crystal; space group; method; elastic Debye temperature θD [K]; observed
tetragonal MgBeSe₂; I4̄2d; PBEsol; 322.2; -
tetragonal RbK₂AgO₂; I4/mmm; PBEsol; 211.5; -
monoclinic Sc₂Ti₂O₇; C2/m; PBEsol; 534.8; -
orthorhombic Zn₃CdO₄; Pmmm; PBEsol; 436.7; -
MgAu2Zn; P4/mmm; PBEsol; 204.3; -
orthorhombic Cs₂Li₄PSb; Pmm2; PBEsol+D3(BJ)+SOC; 211.3; -
triclinic In₅SnBi₃Te; P1; PBEsol; 150.3; -
In5AlN3P3; P3m1; PBEsol; 332.2; -
rhombohedral SrSb₂Sc₂O₇; R32; PBEsol; 231.4; -
Pb2CdSn3Se6; C2/m; PBEsol; 215.1; -
Au2Hg2Sc2TeS5; P1; PBEsol; 140.6; -
rock-salt gallium mononitride; Fm3̄m; PET-OMAD-S (machine-learned potential); 715.2; GaN (P63mc): Debye temperature = 600 K (298 K)
orthorhombic distrontium silicate (Sr₂SiO₄); Fddd; HSE06; 382.9; -
monoclinic In₂AlP₂N; Cm; PBEsol; 367.2; -
rhombohedral ScAuO₂; R3̄m; BEEF-vdW; 319.9; -
trigonal WMoN₂; P3m1; PBEsol; 393.3; -